[CHGNet 0.3.0 (machine-learned potential)] MnCoNi2 in Pmmm, uniaxially strained by -3% along [001]: strain energy = 5.379 meV atom⁻¹, longitudinal stress in uniaxial tension (+) or compression (−) = -5.830 GPa
[rigid-ion Morse (force field)] Mg4SnSiO8 in F-43m, +3% biaxial strain in the (001) plane: strain energy = 9.684 meV atom⁻¹, ⟨σ∥⟩ (tension positive) = 4.579 GPa
[PBE+D3(BJ)] WMoS3Se in P3m1, -0.5% biaxial strain in the (0001) plane: strain energy = 0.865 meV atom⁻¹, ⟨σ∥⟩ (tension positive) = -1.404 GPa
[PET-OMat-S (machine-learned potential)] CoPt3Ni2Cu6 in Pmm2, +2.4% equibiaxial strain in (100): strain energy = 12.57 meV atom⁻¹, ⟨σ∥⟩ (tension positive) = 6.534 GPa
[RPBE] C3Si in P-4m2, +1% biaxial strain in the (001) plane: strain energy = 2.818 meV atom⁻¹, ⟨σ∥⟩ (tension positive) = 5.557 GPa
[rev-vdW-DF2] PbTiCSe in R3m, -1.5% equibiaxial strain in (0001): strain energy = 2.876 meV atom⁻¹, ⟨σ∥⟩ (tension positive) = -1.220 GPa
[Stillinger-Weber (force field)] HgZn4Se4Te in Imm2, +2.4% biaxial strain in the (001) plane: strain energy = 8.640 meV atom⁻¹, ⟨σ∥⟩ (tension positive) = 2.221 GPa
[GFN1-xTB (tight binding)] WMoS4 in P-6m2, +2% biaxial strain in the (0001) plane, other dimensions held (remark: doubtful: it relaxed to a cell whose proportions differ from the given one's by over 8%): strain energy = 9.107 meV atom⁻¹, ⟨σ∥⟩ (tension positive) = 4.045 GPa
[MACE-MPA-0 (machine-learned potential)] FePtNi in P3m1, +1.6% (11-20) biaxial strain, out-of-plane dimension fixed: strain energy = 9.244 meV atom⁻¹, ⟨σ∥⟩ (tension positive) = 6.721 GPa
[DFT-PBEsol] Sn2Ge3SiN8 in Cm, uniaxially strained by -2.4% along [001]: strain energy = 7.412 meV atom⁻¹, longitudinal stress in uniaxial tension (+) or compression (−) = -9.130 GPa
[SevenNet-0 (machine-learned potential)] MgZn6O7 in Cm, +1.5% equibiaxial strain in (001): strain energy = 2.169 meV atom⁻¹, ⟨σ∥⟩ (tension positive) = 1.866 GPa
[PET-MAD-S 1.6 (machine-learned potential)] In2Al5As7 in I-4m2, -3% equibiaxial strain in (110): strain energy = 14.10 meV atom⁻¹, ⟨σ∥⟩ (tension positive) = -3.163 GPa
[optB88-vdW] Sr2TiSnO6 in I4/m, -3% biaxial strain in the (100) plane: strain energy = 24.75 meV atom⁻¹, ⟨σ∥⟩ (tension positive) = -10.71 GPa
[CHGNet 0.3.0 (machine-learned potential)] InAl3P4 in P3m1, +3% equibiaxial strain in (11-20): strain energy = 6.268 meV atom⁻¹, ⟨σ∥⟩ (tension positive) = 1.674 GPa
[DFT-PBEsol] SrBa2F6 in P-3m1, +2.25% shear strain between [0001] and [11-20]: strain energy = 0.813 meV atom⁻¹, τ = 0.646 GPa
[DFT-PBEsol] Si11GeN16 in P1, uniaxial [001] strain of +2%, laterally clamped: strain energy = 5.035 meV atom⁻¹, longitudinal stress in uniaxial tension (+) or compression (−) = 7.721 GPa
[PET-OMat-S (machine-learned potential)] InGaAlP3 in P3m1, +2% equibiaxial strain in (0001): strain energy = 8.307 meV atom⁻¹, ⟨σ∥⟩ (tension positive) = 2.856 GPa
[DFT (LDA)] K2NiAs2 in Cmcm, -2.4% equibiaxial strain in (100): strain energy = 4.899 meV atom⁻¹, ⟨σ∥⟩ (tension positive) = -1.349 GPa
[SevenNet-l3i5 (machine-learned potential)] NdAlGe in I41md, +1.2% biaxial strain in the (001) plane: strain energy = 2.313 meV atom⁻¹, ⟨σ∥⟩ (tension positive) = 1.369 GPa
[DFT-r2SCAN] SnGe3 in P-6m2, +2% (0001) biaxial strain, out-of-plane dimension fixed: strain energy = 8.628 meV atom⁻¹, ⟨σ∥⟩ (tension positive) = 2.800 GPa
[CHGNet 0.3.0+D3(BJ) (machine-learned potential)] CdI2-type MgI2, +1.2% equibiaxial strain in (0001): strain energy = 0.899 meV atom⁻¹, ⟨σ∥⟩ (tension positive) = 0.365 GPa
[CHGNet 0.3.0 (machine-learned potential)] NaSbTe2 in R-3m, uniaxial [0001] strain of +3.6%, laterally clamped: strain energy = 2.229 meV atom⁻¹, longitudinal stress in uniaxial tension (+) or compression (−) = 0.590 GPa
[DFT-PBE] Sc3CoC4 in Immm, +2% biaxial strain in the (001) plane: strain energy = 10.39 meV atom⁻¹, ⟨σ∥⟩ (tension positive) = 7.398 GPa
[Stillinger-Weber (force field)] WMoS2Te2, two-dimensional (2D) nanosheet, +1.2% in-plane biaxial strain: strain energy = 3.208 meV atom⁻¹, mean normal membrane stress (tension positive) = 1.276 N/m
[DFT (LDA)] Sb2S3 in R-3m, +1.5% (0001) biaxial strain, out-of-plane dimension fixed: strain energy = 4.571 meV atom⁻¹, ⟨σ∥⟩ (tension positive) = 2.046 GPa
[DFT-PBEsol] Ga2AlSb3 in Pm, uniaxially strained by +1% along [001]: strain energy = 0.709 meV atom⁻¹, longitudinal stress in uniaxial tension (+) or compression (−) = 0.881 GPa
[PBE+D3(BJ)] InAl3N4 in Cm, uniaxially strained by +1% along [001]: strain energy = 0.915 meV atom⁻¹, longitudinal stress in uniaxial tension (+) or compression (−) = 2.515 GPa
[SevenNet-0 (machine-learned potential)] Nb3Mo2CN4 in Amm2, +0.75% equibiaxial strain in (001): strain energy = 2.262 meV atom⁻¹, ⟨σ∥⟩ (tension positive) = 4.389 GPa
[GFN1-xTB (tight binding)] SnSi3C4 in P3m1, +3% (0001) biaxial strain, out-of-plane dimension fixed: strain energy = 31.94 meV atom⁻¹, ⟨σ∥⟩ (tension positive) = 13.51 GPa
[PET-OMat-S (machine-learned potential)] SiGe in P63/mmc, uniaxially strained by +2.4% along [11-20]: strain energy = 4.811 meV atom⁻¹, longitudinal stress in uniaxial tension (+) or compression (−) = 2.920 GPa
[DFT (LDA)] PbSnSSe in Pmm2, uniaxially strained by -1.5% along [001]: strain energy = 0.858 meV atom⁻¹, longitudinal stress in uniaxial tension (+) or compression (−) = -0.745 GPa
[DFT-PBE] Si6GeSn5 in P3m1, -3% equibiaxial strain in (0001): strain energy = 22.87 meV atom⁻¹, ⟨σ∥⟩ (tension positive) = -4.712 GPa